First-principles data

We ran r2SCAN+rVV10 on a film of gold (001) on X1 oxyorthosilicate-type lanthanum oxyorthosilicate (100) and found that its vertical distance across the interface is 2.46 angstrom.
When Mo on AlGaAs2(001) is calculated with r2SCAN with HSE06 band edges (remark: this method failed a lab check: a barrier's change between two contacts on one III–V crystal; this method failed a lab check: a barrier's change between two nitrides or other such compounds on Si or Ge), the electron barrier height is 0.98 eV and the hole barrier height is 0.76 eV.
We ran r2SCAN+rVV10 on a cubic platinum (110)/cubic scandium oxide (110) junction (remark: this method failed a lab check: work of separation) and found that its work of separation is 1.66 J/m2.
When a cubic LaPt2 (110)/orthorhombic strontium metatantalate (100) junction is calculated with r2SCAN+rVV10, the minimum distance across the interface d_min is 2.36 angstrom and the interface dipole barrier is -0.67 eV.
We ran r²SCAN on Co on amorphous HfO2 (remark: a learned potential made the glass) and found that its vacuum work function of the electrode cleaved from the insulator is 4.314 eV and its unrelaxed work of adhesion is 2.122 J/m2.
When a crystalline CrRu electrode on a-ZrO2, interfacial oxygen 4.5 nm⁻² is calculated with r²SCAN (remark: a learned potential made the glass; this method failed its lab check), the WF_eff is 4.256 eV.
We ran r2SCAN with HSE06 band edges on the Ag3Sb/gallium nitride (0001) contact (remark: this method failed its lab check) and found that its electron barrier height is 0.69 eV and its hole barrier height is 2.47 eV.
When an orthorhombic aluminum tetraoxycarbide (110)/hexagonal boron nitride (0001) junction is calculated with r2SCAN+rVV10, the work of separation is 0.29 J/m2, the minimum distance across the interface d_min is 1.53 angstrom and the interface dipole barrier is 0.49 eV.
We ran r²SCAN on an a-Al2Ti2O7/SiGe gate stack (remark: a learned potential made the glass; this method failed its lab check) and found that its insulator mass density ρ is 3.139 g/cc and its ion-clamped dielectric constant of the insulator is 3.646.
We ran r²SCAN on an a-Mg0.9Al0.1O1.05/1L molybdenum disulfide gate stack (remark: a learned potential made the glass; this method failed its lab check) and found that its insulator mass density ρ is 2.874 g/cc and its ion-clamped dielectric constant of the insulator is 2.842.
We ran r2SCAN+rVV10 with HSE06 band edges on a film of potassium (110) on antifluorite-type lithium oxide (110) and found that its electron barrier height is 2.57 eV.
When P-3m1 La2O2Se(0001) on R-3m RbSmO2(0001) is calculated with r2SCAN+rVV10, the work of separation is 0.19 J/m2, the minimum distance across the interface d_min is 3.09 angstrom and the interface dipole barrier is 0.45 eV.
We ran r²SCAN on amorphous In2O3 on Si (remark: a learned potential made the glass; this method failed its lab check) and found that its insulator mass density ρ is 6.756 g/cc and its ion-clamped dielectric constant of the insulator is 4.664.
We ran HSE06 on untwinned (type-A) NiSi2(111)/Si(111) heterointerface with S atoms occupying Si sites (impurity sheet density 1.95×10¹⁴ cm⁻²) (remark: a lone dopant may differ; an idealized interface; the same calculation in r2SCAN failed its lab check) and found that its substitutional impurity energy in the bulk of the silicon, referenced to the principal interfacial site is 0.77 eV, its E_rel (substitutional, Si atomic layer 3, main interface site = 0) is 0.79 eV, its relative energy E_rel at the silicon site in the 1st atomic plane of NiSi2 (main interface site taken as zero) is 0.00 eV and its relative energy (Si site in bulk-like NiSi2 vs. main interface site) is 1.21 eV.
We ran r2SCAN+rVV10 on a tetragonal cadmium tin arsenide (110)/tetragonal AlInAs2 (100) [zincblende (110)] junction and found that its work of separation is 1.58 J/m2, its closest atomic contact across the interface is 2.43 angstrom and its interface dipole potential step is -0.14 eV.
We ran dielectric-dependent PBE0 on an a-Tb0.8Ge0.2O1.16N0.29/4H-SiC gate stack (remark: a learned potential made the glass; 4f levels left out) and found that its theoretical insulator band gap is 4.134 eV.